- tetragonal SrCaTe₂ [#123]: LDA (remark: doubtful: it includes the strain energy of another functional's geometry) ΔEf -1.69 eV/atom
- monoclinic HfSnSe₄ [#12], free-standing 2D crystal, 1 layer: PET-OMAD-S (machine-learned potential) (remark: doubtful: it includes the strain energy of another functional's geometry) ΔEf -0.78 eV/atom